Simulation summary

With HISS, we obtain for a substitutional nitrogen impurity (N_O) in low-density (5.24 g cm⁻³) amorphous InGaZnO4 (Fermi level at the conduction band edge, reference states ½N2 and ½O2, oxygen site with original nearest neighbors Ga (1.87 Å) and In (2.11, 2.15 Å)) (remark: a learned potential made the glass; not checked against measurements, and a related check on crystals missed; a single hole may be bound too weakly; one site in one model) a defect formation energy E^f[X^q] for q = 0 of 4.72 eV.
Calculations on substitutional N on the O site in amorphous In-Zn-O (In:Zn = 1:3) (site mean, EF set to the CBM, μ values = ½E(N2) and ½E(O2)) with HISS (remark: a learned potential made the glass; not checked against measurements, and a related check on crystals missed; a single hole may be bound too weakly) yield a defect formation energy E^f[X^q] for q = 0 of 4.86 eV.